Calculated properties

Crystal	System	Method	Remark	Core-level Si 2p binding-energy shift (relative to the mean line inside the Si without the defect) [eV]	Initial-state part of the Si 2p shift (relative to the mean line inside the Si without the defect) [eV]	Final-state (screening) part of the Si 2p shift (relative to the mean line inside the Si without the defect) [eV]
SiO2 layer on the (001) surface of silicon	Si atom (bonded to 4 O at 1.60 to 1.63 Å; bonded to the added O; 3.1 Å into the amorphous SiO2 from the interface) at a Si dangling bond (backed by three O) with added OH (charge 0; 2.6 Å into the amorphous SiO2 from the interface) in a stack	PBEsol ΔSCF on HSE06 geometries	atoms' shifts narrowly missed their lab check; one small model of the interface; the frozen core made Si's shifts 12% too large in test molecules; includes this model's interface dipole	3.56	1.32	2.24